Simulation summary

reconstructed bare β-Si3N4(0001), one impact of a neutral 25 eV H atom, θ = 0° from the surface normal, impact parameter b = 1.78 Å (N, depth 0.8 Å) and 0.46 Å (Si, depth 1.9 Å), T_slab = 0 K, depth = 0 at the topmost host atom, negative above
functional: r2SCAN molecular dynamics
remark: one trajectory, not a mean
gain in potential energy (at 65.4 fs): 0.77 eV

hydroxylated α-Al2O3(0001), with 15.3 bridging OH per nm², gain peak (mostly the O-H stretch of OH bonded to two Al) in the infrared difference spectrum (after less before, reacting groups only, field normal to the surface, 20 cm-1 line width) of the step O-H* + O-Hf(OH)3* → (O)2Hf(OH)2* + H2O (earlier: HfCl4 binds at O-H and loses Cl as HCl, then H2O replaces the grafted group's Cl with OH, releasing HCl (three times)), 1.4 nm² cell
functional: r2SCAN+rVV10
remark: such values missed their lab check in r2SCAN+rVV10; the product may have lower forms
harmonic wavenumber: 3796 cm-1